crystal & symmetry & functional & static permittivity \\
\hline
Ba₂SrLa₄O₉ & R3, #146 & GGA-PBEsol & 35 \\
CsAsF₄ (cesium tetrafluoroarsenite) & C2, #5 & GGA-PBEsol & 7 \\